{"compound": "Mo3Si", "space_group": "Pm-3n", "system": "Br trapped at a vacancy of Mo, Br next to 6 Mo and 3 Si", "method": "r2SCAN+rVV10 on rescaled r2SCAN geometries", "remark": "not checked against measurements; the small cell strains the interstitial, raising its energy", "Eb of interstitial Br to the vacancy (no ZPE, Eb > 0 for attraction) [eV]": 7.45, "Br–vacancy binding energy (relative to interstitial Br, positive for attraction, with r2SCAN ZPE correction) [eV]": 7.47}
{"compound": "the gas-phase protolysis TiH3Br + H2 → TiH4 + HBr", "method": "collision-limit rate theory on PBE0-D3(BJ)//ωB97X-D3(BJ)", "remark": "the same calculation in ωB97M-V missed its lab check on rates; no saddle was found, and the real rate may be far lower", "upper bound on log10(k∞/cm³ molecule⁻¹ s⁻¹) at 100 °C": -37.1, "upper bound on log10(k∞/cm³ molecule⁻¹ s⁻¹) at 200 °C": -31.1, "upper bound on log10(k∞/cm³ molecule⁻¹ s⁻¹) at 300 °C": -27.2, "upper bound on log10(k∞/cm³ molecule⁻¹ s⁻¹) at 400 °C": -24.5}
{"compound": "conversion of adsorbed CH3CH(CH)NC(CH3)NCH(CH2)CH3 and adsorbed oxygen into adsorbed CH3CH(CH)NC(CH3)NCH(CH)CH3 and adsorbed OH on Co(0001)", "method": "harmonic transition-state theory on RPBE//rev-vdW-DF2", "remark": "the barrier may be far too high, as the path may not begin at the reactant's lowest pose", "log10 of the forward reaction rate per site in s⁻¹ at unit coverages and 200 °C": 1.6, "log10 of the forward reaction rate per site in s⁻¹ at unit coverages and 300 °C": 3.6, "log10 of the forward reaction rate per site in s⁻¹ at unit coverages and 400 °C": 5.1, "log10 kb (s⁻¹ per site, unit coverages) at 300 °C": 3.7}
{"compound": "CH2CCHCO adsorbed on the Al/Ru-terminated RuAl(110) surface", "method": "rev-vdW-DF2", "remark": "this method missed its lab check", "formation energy referenced to gas-phase CH4, H2O and H2 [eV]": 4.23}
{"compound": "Sb-substituted ZnTe (F-43m, Te-site dopant fraction 6.25%, dopant concentration 1.1×10²¹ cm⁻³)", "system": "ordered neutral dopants, r2SCAN+rVV10 lattice parameters of the pristine host, spin-orbit coupling neglected", "method": "DFT (r2SCAN)", "remark": "the same calculation in HSE06 missed its lab check", "increase in the optical absorption threshold energy [eV]": 0.293}
{"compound": "Rh(111): Rh(CH3C(O)CHC(CH2)O)(CO)2* -> Rh(CO)2* + CH3C(O)CHC(CH2)O*", "method": "harmonic transition-state theory on RPBE//rev-vdW-DF2", "remark": "a ligand is bound by another atom than usual; DFT didn't follow the whole path", "log10 kb (s⁻¹ per site, unit coverages) at 300 °C": 9.9}
{"compound": "fully oxygen-covered TiN(111), with the O adatoms extending the N sublattice and a third of them carrying H", "system": "N atom (in C12H35HfN4; bonded to 2 C and Hf) of reacted Hf(NEtMe)4 (turned into C12H35HfN4 (with H3 from the slab, on O)), surface coverage 0.62 nm⁻²", "method": "r2SCAN ΔSCF on r2SCAN+rVV10 geometries", "remark": "its lab check passed, but had no case like this; an idealized termination; other products may be lower; the hole is probably overscreened in this small cell; a charge-transfer final state, so the main line may lie higher", "N 1s core-level binding energy relative to EF (calibrated against one experimental peak) [eV]": 399.58, "N 1s CLS relative to the substrate component [eV]": 2.36, "N 1s core-level shift from the substrate line (final-state part only) [eV]": 1.66}
{"compound": "elementary step Al(CH3CH(CH2)CH3)F2* → F* + Al(CH3CH(CH2)CH3)F* on the Al termination of Ni2Al3(10-11)", "method": "rev-vdW-DF2", "Al-F bond length in the transition state (breaking bond) [Å]": 3.02, "magnitude of the imaginary frequency at the transition state in the rigid-slab approximation [1/cm]": 48, "Bader charge on the adsorbate in the transition state (net) [e]": -1.58, "change in forward activation energy on including zero-point energy [eV]": -0.03}
{"compound": "gas-phase ligand exchange Sc(Me-amd)3 + AlH3 → ScH(Me-amd)2 + AlH2(Me-amd)", "system": "Me-amd: N,N'-dimethylacetamidinate", "method": "ωB97X-D3(BJ)", "length of the newly formed Sc–H bond in the first product [Å]": 1.84, "Sc–H Mayer bond order in the first product (new bond)": 0.91, "Hirshfeld charge q(Sc) in the first product [e]": 0.51, "length of the newly formed Al–N bond in the second product [Å]": 1.93, "Mayer bond order (MBO) of the newly formed Al–N bond in the second product": 1.31, "Hirshfeld charge on Al in the second product [e]": 0.39}
{"compound": "m-ZrO2", "system": "nearest-neighbor Si_Zr–Y_Zr pair, charge 0, spin 1/2, about C1 symmetry, nucleus: Zr with 7 O at 2.05 to 2.22 Å, 2.19 Å from the atom with the most spin", "method": "hybrid DFT (HSE06)", "remark": "a lower, rearranged state exists; the isotropic part is numerically unsure by about 3 MHz; the isotropic part lacks core polarization", "⁹¹Zr Fermi contact term A_iso [MHz]": 14.4}
{"compound": "(001)-oriented anatase TiO2 after surface hydroxylation (4.7 × 10¹⁴ terminal OH groups/cm²)", "system": "surface Ti atom (bonded to 5 O, and to N of the adsorbate; 1.4 Å below the adsorbate-free surface's top heavy atom) beside intact adsorbed HfCp(NMe2)3, surface coverage 0.78 nm⁻²", "method": "PBEsol ΔSCF on r2SCAN+rVV10 geometries", "remark": "its lab check passed, but had no case like this; the real surface's full reconstruction is left out; its calibration, in a metal, may not carry over; at best metastable, as a reacted form is lower; less sure, as electrons probably drifted into a level that the hole pulls down; less sure for a transition metal in a compound", "BE(Ti 2p3/2) relative to E_vac of the surface prior to adsorption (single-line experimental calibration) [eV]": 462.82}
{"compound": "HfZrO4", "space_group": "Pc", "system": "nearest-neighbor N_O–Y_Zr pair, polar orthorhombic phase, Hf and Zr in alternate (001) planes, charge +3, spin 1/2, on the O site with 1 Hf and 2 Zr at a mean 2.11 Å, about C1 symmetry, nucleus: Hf with 6 O at 1.98 to 2.24 Å and 1 N at 2.25 Å, 2.25 Å from the atom with the most spin", "method": "PBEsol on HSE06 geometries", "atomic spin population (Voronoi partitioning) [electrons]": 0.021}
{"compound": "an O vacancy with added Cl near the interface of amorphous HfO2 on monolayer WS2", "system": "1.1 Å into the amorphous HfO2 from interface 1", "method": "HISS", "remark": "one site in one model; not checked against measurements", "binding energy with respect to atomic Cl (positive = exothermic binding), q = +1 → +1 [eV]": 4.70}
{"compound": "Si0.5Ge0.5(100) with OH at each dimer's Si site and H at its Ge site, arranged on alternate sides of the dimer row", "system": "band of the Si-O stretch of OH bonded to Si (mixed with the bend of OH bonded to Si; motion of the slab's own bonds; the lower in wavenumber of 2 such; 3 modes per cell) at the reacting site before the step O-H* + HfCl4 → O-HfCl3* + HCl, 1.2 nm² per periodic cell", "method": "rev-vdW-DF2", "remark": "one random arrangement of the alloy", "average length of the bonds undergoing the stretching vibration [Å]": 1.677}
{"compound": "Mg diffusion along the coincidence interface of Cu(001) with TiN(001)", "system": "commensurate 13:9 interface supercell, rotated 33.7°, TiN strained 1.5%/1.5%", "method": "DFT (r2SCAN)", "remark": "this method missed its lab check; an idealized interface", "segregation energy from the energetically most favorable site in bulk copper (negative if exothermic) [eV]": -0.71}
{"compound": "EtCpH adsorbed on Ni/Si-terminated NiSi(111) precovered with 1.9 (EtCp) per nm²", "system": "1.54 nm² cell, EtCpH: 1-ethylcyclopentadiene", "method": "r2SCAN+rVV10//rev-vdW-DF2", "remark": "the same calculation in rev-vdW-DF2 missed its lab check on clean surfaces; the clean surface's cell may differ in width", "weakening of adsorption relative to the clean surface (positive if weaker) [eV]": 0.26}
{"compound": "amorphous In-Ga-O with In:Ga = 3:1", "system": "O atom (bonded to 4 In; 3.73 Å from the defect) at an O vacancy (charge +2; the missing O was bonded to 4 In; nearest metals In at 2.5 Å, In at 2.6 Å, In at 2.7 Å, In at 2.8 Å and Ga at 2.9 Å)", "method": "DFT (r2SCAN)", "remark": "not checked against measurements; a learned potential made the glass; without the cell's charged background, about 0.2 eV higher per unit of positive charge; with the core hole its sign may differ", "initial-state contribution to the O 1s binding energy shift from the average over O atoms in the defect-free film [eV]": 0.26, "initial-state O 1s core-level binding energy shift relative to the same atom in the defect-free structure [eV]": 0.17}
{"compound": "3C-SiC", "system": "Pt_Si, net magnetization 2 μB (q = 0), 3 μB (q = -1)", "method": "DD-r2SCAN", "remark": "the spin is unsure; the carrier changes its orbital on the way; from an extrapolated curve; such barriers missed their lab check, and real ones can be far lower", "hole capture barrier Eb (classical, CCD, initial charge state q = -1) [eV]": 2.32}
{"compound": "Mo", "space_group": "Im-3m", "system": "randomly placed W atoms on Mo sites, 6.0 per 100 lattice sites, atoms at rest, averaged over directions", "method": "LDA + Kubo-Greenwood on PBEsol geometries", "remark": "the extrapolation to zero broadening is over 20% unsure; may be somewhat high, as the method gives the perfect crystal a resistivity too; spin-orbit coupling, which is left out, would probably raise it", "residual electrical resistivity [μΩ cm]": 0.35, "residual resistivity per unit defect concentration [μΩ cm per % of sites]": 0.058}
{"compound": "polar orthorhombic (Pca21) Hf0.5Zr0.5O2 with Sc on 6.25% of the cation sites and Cl on 3.12% of the anion sites", "system": "cell and ions relaxed to zero stress, single Hf15Zr15Sc2O62Cl2 SQS cell", "method": "DFT (PBEsol)", "average low-frequency dielectric constant at constant strain": 24.9, "static dielectric tensor component ε11 at fixed strain, with 1 along the long axis a": 22.0, "κ along b (static, fixed strain)": 26.6, "ε33^S (static, polar axis c)": 26.1}
{"compound": "hydroxylated (0001)-oriented α-Al2O3 slab with 5.1 singly coordinated and 5.1 bridging OH groups per nm²", "system": "surface O atom (bonded to 2 H and Al; donating an H bond to O; 0.1 Å below the adsorbate-free surface's top heavy atom) beside reacted HBr (split into Br (on Al) and H (on O)), surface coverage 0.73 nm⁻²", "method": "r2SCAN on r2SCAN+rVV10 geometries", "remark": "other products may be lower", "net Bader charge of the oxygen atom in the ground state [e]": -1.44, "q_Bader(O) with the core hole (hole charge included) [e]": -0.92}
{"compound": "a-InGaZnO (In:Ga:Zn = 1:3:6)", "system": "Ga atom (bonded to 4 O; 3.38 Å from the defect) at interstitial H (charge -1; as H on metal; nearest metals Zn at 1.6 Å, In at 2.2 Å, Zn at 2.6 Å, Ga at 2.7 Å and Ga at 3.1 Å)", "method": "LAK on r2SCAN geometries", "remark": "such values missed their lab check; a learned potential made the glass; usually not the lowest form at this charge; includes a lasting rearrangement of the glass; the sign means little, as η is near 1", "⁷¹Ga NMR quadrupolar coupling parameter C_Q [MHz]": -14.2}
{"compound": "amorphous In-Zn oxide (In:Zn = 5:1)", "system": "In atom (bonded to 5 O; 3.69 Å from the defect) at an O vacancy holding one H (charge +1; as H on metal; the missing O was bonded to 3 In; nearest metals In at 1.9 Å, In at 2.0 Å, In at 2.1 Å, In at 3.6 Å and In at 3.7 Å)", "method": "LAK on r2SCAN geometries", "remark": "such values missed their lab check, which had only other elements; a learned potential made the glass", "QCC C_Q for In-115 [MHz]": 230}
{"compound": "amorphous In-Zn-O with In:Zn = 2:1", "system": "O atom (bonded to 2 In and 1 Zn; to 2 In and 2 Zn without the defect; 2.15 Å from the defect) at an O vacancy (charge +2; the missing O was bonded to 4 In; nearest metals In at 2.4 Å, In at 2.4 Å, In at 2.7 Å, In at 2.9 Å and Zn at 3.6 Å)", "method": "DFT (r2SCAN)", "remark": "not checked against measurements; a learned potential made the glass; without the cell's charged background, about 0.2 eV higher per unit of positive charge; with the core hole its sign may differ", "initial-state contribution to the O 1s binding energy shift from the average over O atoms in the defect-free film [eV]": 0.24, "initial-state O 1s core-level binding energy shift relative to the same atom in the defect-free structure [eV]": 0.51}
{"compound": "Si", "system": "nearest-neighbor Au_Si–Ga_Si pair, charge 0, spin 1, about C3v symmetry, nucleus: Ga with 3 Si at 2.39 Å and 1 Au at 2.66 Å, part of the defect, 2.66 Å from the atom with the most spin", "method": "hybrid DFT (HSE06)", "remark": "the ground state is unsure; the isotropic part lacks core polarization", "gallium-69 contact hyperfine constant [MHz]": -25.8, "anisotropic part (A∥ − a_iso)/2 of the ⁶⁹Ga hyperfine interaction [MHz]": -1.92}
{"compound": "a-InGaZnO (In:Ga:Zn = 1:2:1)", "system": "In atom (neighbours O at 2.12, 2.12, 2.15 and 2.23 Å; H at 2.29 Å; nearest metal Ga at 3.10 Å; 2.07 Å from the defect) with the most spin in its sphere at an O vacancy holding one H (charge 0; as H on metal; the missing O was bonded to 2 In and 1 Ga; nearest metals Ga at 2.0 Å, In at 2.1 Å, In at 2.2 Å, In at 3.2 Å and Zn at 3.3 Å)", "method": "HSE06 on r2SCAN geometries", "remark": "a learned potential made the glass; it may ionize in a larger cell; this form is never the stable one in HSE06", "Ns↑ − Ns↓ in the atom's PAW sphere [electrons]": 0.138, "p component of the local spin magnetization in the PAW sphere [electrons]": 0.054, "d-orbital spin population in the atom's PAW sphere [electrons]": 0.004}
{"compound": "a-InGaZnO (In:Ga:Zn = 1:4:1)", "system": "In atom (bonded to 5 O and 1 H; to 6 O without the defect; 2.21 Å from the defect) at an O vacancy holding one H (charge +1; as H on metal; the missing O was bonded to 1 In, 1 Ga and 2 Zn; nearest metals Zn at 1.9 Å, Zn at 1.9 Å, In at 2.2 Å, Ga at 2.5 Å and Ga at 3.6 Å)", "method": "HSE06 on r2SCAN geometries", "remark": "such values missed their lab check, which had only other elements; a learned potential made the glass", "QCC C_Q for In-115 [MHz]": 274}
{"compound": "a-InGaZnO (In:Ga:Zn = 4:2:3)", "system": "O atom (bonded to 3 In and 1 Zn; 2.58 Å from the defect) at an O vacancy holding one H (charge -1; as H on metal; the missing O was bonded to 1 In, 1 Ga and 2 Zn; nearest metals Zn at 1.6 Å, Ga at 1.7 Å, Zn at 2.0 Å, In at 2.6 Å and Zn at 3.2 Å)", "method": "DFT (r2SCAN)", "remark": "such values missed their lab check; a learned potential made the glass; it may ionize in a larger cell; metals trap two of the electrons, and in HSE06 such forms are almost never as stable as charge +1", "¹⁷O quadrupolar coupling constant C_Q [MHz]": -2.60, "EFG asymmetry parameter η": 0.89}
{"compound": "Ge", "system": "nearest-neighbor N_Ge–Si_Ge pair, at the measured lattice, charge 0, spin 1/2, about Cs symmetry, nucleus: Ge with 4 Ge at 2.45 Å, 6.16 Å from the atom with the most spin", "method": "DD-PBE0 on HSE06 geometries", "remark": "the isotropic part lacks core polarization", "a_iso(⁷³Ge) [MHz]": -10.4, "b(⁷³Ge) (hyperfine tensor with A∥ = a + 2b) [MHz]": -1.02}
{"compound": "GaP", "space_group": "F-43m", "method": "DFT (r2SCAN)", "Bader atomic charge on P, site with 4 Ga neighbours [e]": -0.91, "Bader atomic charge on Ga, site with 4 P neighbours [e]": 0.91}
{"compound": "amorphous Ga-Zn-O with Ga:Zn = 5:1", "system": "Ga atom (bonded to 4 O at 1.82 to 1.87 Å) (the lower in coupling of 2 such), pristine, quenched model 8", "method": "DFT (r2SCAN)", "remark": "such values missed their lab check; a learned potential made the glass", "⁷¹Ga NMR quadrupolar coupling parameter C_Q [MHz]": -12.7, "EFG asymmetry parameter η": 0.36}
{"compound": "wurtzite InN", "space_group": "P63mc", "system": "interstitial O, charge +1, 1 unpaired electron, no free-carrier scattering, 1e20 defects/cm³", "method": "PBEsol (partly with r2SCAN force constants) + T-matrix and Boltzmann transport", "remark": "the same calculation in r2SCAN missed its lab check on dopants that give free carriers; the defect's scattering is probably a little low; leaves out scattering by the defect's spin or reorientation; from a small supercell, whose images affect the defect strongly; the host's gap nearly or wholly closes in this functional; rough, as an atom is too loosely held to be harmonic", "κ_lat perpendicular to c at room temperature [W/mK]": 48.2, "lattice thermal conductivity along the c axis at room temperature [W/mK]": 50.8}